kesterite-type Cu2ZnGeTe4; rSCAN (remark: doubtful: it includes the strain energy of another functional's geometry); formation enthalpy -0.23 eV per atom